Simulation summary

* W2VB4 [Immm]: DFT (r2SCAN) imaginary part of the interband dielectric function at 3 eV 11, imaginary part of the interband dielectric function at 5 eV 11
* InNi2Nd [Pmma]: DFT (r2SCAN) imaginary part of the interband dielectric function at 0.5 eV 83, imaginary part of the interband dielectric function at 0.75 eV 55, imaginary part of the interband dielectric function at 1 eV 40, imaginary part of the interband dielectric function at 1.25 eV 31, imaginary part of the interband dielectric function at 1.5 eV 22, imaginary part of the interband dielectric function at 2 eV 18
* InAu5Sb [P4/mmm]: DFT (r2SCAN) imaginary part of the interband dielectric function at 0.5 eV 158, imaginary part of the interband dielectric function at 0.75 eV 93, imaginary part of the interband dielectric function at 1 eV 44, imaginary part of the interband dielectric function at 1.25 eV 29, imaginary part of the interband dielectric function at 1.5 eV 19, imaginary part of the interband dielectric function at 2 eV 12
* AuPdTa3 [I4mm]: DFT (r2SCAN) imaginary part of the interband dielectric function at 0.5 eV 74, imaginary part of the interband dielectric function at 0.75 eV 38, imaginary part of the interband dielectric function at 1 eV 33, imaginary part of the interband dielectric function at 1.25 eV 24, imaginary part of the interband dielectric function at 1.5 eV 20, imaginary part of the interband dielectric function at 2 eV 20
* Ta3MgB8 [P6/mmm]: DFT (r2SCAN) imaginary part of the interband dielectric function at 0.5 eV 72, imaginary part of the interband dielectric function at 0.75 eV 55, imaginary part of the interband dielectric function at 1 eV 50, imaginary part of the interband dielectric function at 1.25 eV 43, imaginary part of the interband dielectric function at 1.5 eV 25, imaginary part of the interband dielectric function at 2 eV 17
* ScLa3Sb2 [Immm]: r2SCAN+rVV10 imaginary part of the interband dielectric function at 3 eV 10, imaginary part of the interband dielectric function at 5 eV 8.9
* Al2ZnAu2 [Pmmn]: DFT (r2SCAN) imaginary part of the interband dielectric function at 3 eV 13, imaginary part of the interband dielectric function at 5 eV 4.2
* ZrHfMg [I4mm]: DFT (r2SCAN) imaginary part of the interband dielectric function at 3 eV 18, imaginary part of the interband dielectric function at 5 eV 7.6
* YRhInAl4 [P4/mmm]: DFT (r2SCAN) imaginary part of the interband dielectric function at 3 eV 18, imaginary part of the interband dielectric function at 5 eV 11
* Mn2CoSi [Pmmm]: DFT (r2SCAN) imaginary part of the interband dielectric function at 3 eV 18, imaginary part of the interband dielectric function at 5 eV 9.5
* Zn4Mg3Y [P4/mmm]: DFT (r2SCAN) imaginary part of the interband dielectric function at 0.5 eV 59, imaginary part of the interband dielectric function at 0.75 eV 45, imaginary part of the interband dielectric function at 1 eV 51, imaginary part of the interband dielectric function at 1.25 eV 44, imaginary part of the interband dielectric function at 1.5 eV 33, imaginary part of the interband dielectric function at 2 eV 22
* CrRh5Ir2 [I4/mmm]: DFT (r2SCAN) imaginary part of the interband dielectric function at 3 eV 20, imaginary part of the interband dielectric function at 5 eV 5.0
* GaAuNi [Cmcm]: DFT (r2SCAN) imaginary part of the interband dielectric function at 0.5 eV 50, imaginary part of the interband dielectric function at 0.75 eV 44, imaginary part of the interband dielectric function at 1 eV 55, imaginary part of the interband dielectric function at 1.25 eV 22, imaginary part of the interband dielectric function at 1.5 eV 17, imaginary part of the interband dielectric function at 2 eV 14
* SnMo6S8 [R-3]: DFT (r2SCAN) imaginary part of the interband dielectric function at 3 eV 16, imaginary part of the interband dielectric function at 5 eV 12
* full-Heusler MnFe2Si: DFT (r2SCAN) imaginary part of the interband dielectric function at 3 eV 29, imaginary part of the interband dielectric function at 5 eV 9.1
* Pt4Pd3Mo2 [C2/m]: DFT (r2SCAN) imaginary part of the interband dielectric function at 0.5 eV 64, imaginary part of the interband dielectric function at 0.75 eV 68, imaginary part of the interband dielectric function at 1 eV 66, imaginary part of the interband dielectric function at 1.25 eV 54, imaginary part of the interband dielectric function at 1.5 eV 46, imaginary part of the interband dielectric function at 2 eV 49
* Pt4IrMg5 [P4/mmm]: DFT (r2SCAN) imaginary part of the interband dielectric function at 3 eV 8.2, imaginary part of the interband dielectric function at 5 eV 5.1
* Ti3NS3 [P21/m]: DFT (r2SCAN) imaginary part of the interband dielectric function at 0.5 eV 21, imaginary part of the interband dielectric function at 0.75 eV 16, imaginary part of the interband dielectric function at 1 eV 17, imaginary part of the interband dielectric function at 1.25 eV 24, imaginary part of the interband dielectric function at 1.5 eV 18, imaginary part of the interband dielectric function at 2 eV 13
* SnZr7 [Fm-3m]: DFT (r2SCAN) imaginary part of the interband dielectric function at 3 eV 15, imaginary part of the interband dielectric function at 5 eV 8.1
* YAg2Al3 [P6/mmm]: DFT (r2SCAN) imaginary part of the interband dielectric function at 0.5 eV 23, imaginary part of the interband dielectric function at 0.75 eV 19, imaginary part of the interband dielectric function at 1 eV 21, imaginary part of the interband dielectric function at 1.25 eV 26, imaginary part of the interband dielectric function at 1.5 eV 28, imaginary part of the interband dielectric function at 2 eV 32
* Pd14NbSc [P4/mmm]: DFT (r2SCAN) imaginary part of the interband dielectric function at 3 eV 16, imaginary part of the interband dielectric function at 5 eV 6.2
* Sr2NiZn6Ga [R-3m]: DFT (r2SCAN) imaginary part of the interband dielectric function at 0.5 eV 91, imaginary part of the interband dielectric function at 0.75 eV 53, imaginary part of the interband dielectric function at 1 eV 41, imaginary part of the interband dielectric function at 1.25 eV 30, imaginary part of the interband dielectric function at 1.5 eV 27, imaginary part of the interband dielectric function at 2 eV 18
* ScAg4In [F-43m]: DFT (r2SCAN) imaginary part of the interband dielectric function at 3 eV 11, imaginary part of the interband dielectric function at 5 eV 4.6
* YCa3Se4 [Cmmm]: r2SCAN+rVV10 imaginary part of the interband dielectric function at 3 eV 0.30, imaginary part of the interband dielectric function at 5 eV 5.5